First-principles data

compound	space group	system	theory	remark	highest-frequency Γ mode without LO–TO splitting [cm^-1]
AgCu₂AsTe₄	I-42m	-	DFT (r2SCAN)	without LO-TO splitting	195
Ga₂S₂Te	Cc	-	DFT-PBEsol	without LO-TO splitting	376
downeyite (selenium dioxide)	-	-3% biaxial strain in the (001) plane, other dimensions held	HSE06+D3(BJ)	without LO-TO splitting	974
HfNbC₂	P-6m2	-	hybrid DFT (HSE06)	without LO-TO splitting	700
NaAg4Br5	I4/mmm	+1.6% biaxial strain in the (001) plane	GFN1-xTB (tight binding)	without LO-TO splitting	182
germanium disulfide	Ibam	-	rVV10	without LO-TO splitting	420
Mn3Si	Pm-3n	-	DFT-PBEsol	without LO-TO splitting	404
Be₂Hg₂STe₃	Pmm2	-	PET-OMAD-S+D3(BJ) (machine-learned potential)	without LO-TO splitting	508
Al₇As₃Sb₄	R3m	-	DFT-PBEsol	without LO-TO splitting	363
NaVNiAs₂	I-4m2	-	DFT (r2SCAN)	without LO-TO splitting	317
HfPtPdAg	I-4m2	-	PET-OMAD-S (machine-learned potential)	without LO-TO splitting	176
MgGa₂HfO₆	R3	-	r2SCAN+D3(BJ)	without LO-TO splitting	697
Cu₂GaAlSeS₃	P1	-	PET-OMAD-S+D3(BJ) (machine-learned potential)	without LO-TO splitting	444
WO3	Pm-3m	+2.25% shear strain between [001] and [110]	DFT (LDA)	without LO-TO splitting	618
KLaO₂	P6₃/mmc	-	r2SCAN+D3(BJ)-ATM	without LO-TO splitting	446
Hf₂Ru	P4/mmm	-	SevenNet-l3i5 (machine-learned potential)	without LO-TO splitting	174
BaSrCdAs2	Cmc21	-2% biaxial strain in the (001) plane	PET-OMat-S (machine-learned potential)	without LO-TO splitting	173
YAg₂Zn₂	I4/mmm	-	DFT-PBEsol	without LO-TO splitting	240
TiZnBi	I4/mmm	+5.4% shear strain between [110] and [001]	PET-OMat-S (machine-learned potential)	without LO-TO splitting	237
AgCu₂Al₂	P3m1	-	DFT-PBEsol	without LO-TO splitting	346
Ta₄CoSi	I422	+1.6% uniaxial strain along [110]	DFT (r2SCAN)	without LO-TO splitting	431
GaBP₂	P3m1	-	PET-OMAD-S (machine-learned potential)	without LO-TO splitting	697
SrCaSb₄	P-1	+0.5% biaxial strain in the (001) plane	DFT (r2SCAN)	without LO-TO splitting	171
BaZnGe	P-6m2	-	DFT-PBEsol	without LO-TO splitting	197